First-principles data

At the PBE+D3(BJ) level, trigonal WHfSSe₃ in P3m1, no. 156 shows an average volume per atom of 21.1 Å³ per atom.

According to EAM (force field), TiW4 in Fmmm (-0.8% biaxial strain in the (001) plane) has an average volume per atom of 16.0 Å³ per atom.